DFT results

## ordered Cd0.2Hg0.4Zn0.4Te (C2, monoclinic), (100) surface plane, 20.0 Å slab
r2SCAN+D4 results
CBM depth below vacuum: 4.43 eV